Computed values

Sc₂AgAu intermetallic (P4/mmm) | DFT (r2SCAN) | EFG tensor eigenvalue V_zz for Au: 6.56 ×10²¹ V/m² | (V_xx − V_yy)/V_zz at the Au site: 0.00 | Au quadrupolar coupling magnitude: 86.8 MHz | max. NQR freq. (Au): 43.4 MHz